Calculated properties

- Ag2S3 (space group Fdd2), (010) surface, 12.3 Å film: vdW-DF2 conduction band minimum below the vacuum level 4.7 eV
- petedunnite (CaZnSi₂O₆), Ga_Si center, 1 in 8: r2SCAN+rVV10 theoretical largest Eg near the Fermi energy 4.550 eV, theoretical E_LUMO − E_HOMO 0.032 eV
- (110)-oriented orthorhombic cesium uranium silver selenide CsUAgSe₃ surface (space group Cmcm), 12.1 Å film: PBEsol average nearest-neighbour interatomic distance 2.751 angstrom, distance between the top and bottom atomic planes of the slab 10.89 angstrom, shortest interatomic distance d_min 2.492 angstrom
- orthorhombic tantalum iridium silicide TaIrSi (space group Pnma), Zr_Ta center, 1 in 8: LDA (remark: doubtful: it includes the strain energy of another functional's geometry) energy of substitution -1.0 eV
- (100)-oriented orthorhombic YVO₃ surface, 8.4 Å film: r2SCAN highest spin moment of any atom 1.618 Bohr magnetons
- Ba2IrCuO6 (space group Fm-3m): PBEsol density of states within about 0.4 eV of the Fermi energy 0.606 states/eV per atom, electron spin polarization in an energy window around EF 10.11 %, highest spin moment of any atom 1.045 Bohr magnetons
- FeAsTe (space group P21/c): r2SCAN shortest interatomic distance d_min 2.320 angstrom
- (110)-oriented tetragonal intermetallic Ti₂MnIn surface (space group P4/mmm), 4.3 Å film: r2SCAN specific surface energy 1.8 J m-2
- orthorhombic ruthenium carbide RuC₂ (space group Pmmn): LDA density of states within about 0.4 eV of the Fermi energy 0.505 states/eV per atom
- hexagonal intermetallic WRh₃ (space group P6₃/mmc), Ru_Rh center, 1 in 18: HSE06 energy of substitution 0.1 eV
- RhPt8Pd2 (space group C2/m): PBEsol bulk modulus B0 274 GPa
- (0001)-oriented hexagonal cobalt metal surface (space group P6/mmm), 4.0 Å film: LDA specific surface energy 3.3 J m-2 [observed: Co (phase not stated): mean surface energy = 2.282 J/m² (high temperature, printed temperature unit doubtful)]
- (110)-oriented cubic intermetallic MgLaYAl surface (space group F-43m), 5.3 Å film: r2SCAN specific surface energy 1.0 J m-2
- monoclinic tantalum platinum germanide TaPtGe (space group P2₁/m): HSE06 bulk modulus B0 202 GPa
- (110)-oriented tetragonal intermetallic Y₅RuCu₄ surface (space group P4/mmm), 9.6 Å film: PBEsol vacuum work function 3.4 eV
- trigonal CdZn₅S₄Te₂ (space group P3m1), neutral Vac_S center (site 2 of 4), 36-atom cell, from the pure elements: r2SCAN formation enthalpy 4.0 eV
- Au3CuIn2Sn6 (space group P-3m1): r2SCAN E_f 0.0 eV per atom
- hexagonal ordered Ti₂CGe₀.₅Sn₀.₅ (space group P-6m2), Mg_Sn center, 1 in 4: optB86b-vdW density of states within about 0.4 eV of the Fermi energy 0.430 states/eV per atom
- (010)-oriented monoclinic In₃AsS₃ surface (space group Cm), 10.1 Å film: PBEsol ionization energy 5.6 eV
- orthorhombic intermetallic ScNi₂Pt₃ (space group Cmmm): vdW-DF-cx density of states within about 0.4 eV of the Fermi energy 0.968 states/eV per atom
- trigonal Ga₈N₃As₄Sb (space group P3m1): r2SCAN E_f -0.1 eV per atom
- C40 vanadium disilicide (space group P6₄22): PBEsol E_f -0.6 eV per atom [observed: formation enthalpy = -30 kcal/mol (298 K)]
- (110)-oriented tetragonal intermetallic Mg₃Sc₄Hf surface (space group P4/mmm), 6.8 Å film: PBEsol specific surface energy 1.2 J m-2
- rhombohedral francium sodium copper phosphide FrNa₂Cu₃P₂ (space group R-3m), Ba_Fr center, 1 in 4: HSE06 theoretical largest Eg near the Fermi energy 0.923 eV, theoretical E_LUMO − E_HOMO 0.000 eV